DFT results

InPtZn (space group F$\bar{4}$3m, no. 216), (110) surface, slab thickness = 8.7 Å / DFT-PBEsol / vacuum work function: 4.39 eV